Tl2Hg3O4 (space group C2/c) was studied in r2SCAN+rVV10, where its volume equals 18.9 A^3/atom.
Sc$_6$WO$_{12}$ (space group No. 148) was studied in HSE06 hybrid DFT, where its calculated E$_{gap}$ equals 4.68 eV.
Within HSE06 hybrid DFT, Cu3BS3 (space group Cc) is found to have a calculated E$_{gap}$ of 2.52 eV.
HfGeF$_8$ (space group No. 15) was studied in HSE06 hybrid DFT, where its calculated E$_{gap}$ equals 7.97 eV.